DFT results

- low-density amorphous InGaZnO4 (4.75 g/cm³), O atom (bonded to 2 Ga and 1 Zn; 2.86 Å from the defect) at an O vacancy holding one H (charge -1; as H on metal; the missing O was bonded to 2 Ga and 1 Zn; nearest metals Zn at 1.7 Å, Ga at 1.7 Å, Ga at 2.9 Å, Ga at 3.5 Å and In at 3.8 Å): LAK on r2SCAN geometries (remark: such values missed their lab check; a learned potential made the glass; metals trap two of the electrons, and in HSE06 such forms are almost never as stable as charge +1) ¹⁷O NMR quadrupolar coupling parameter C_Q 4.37 MHz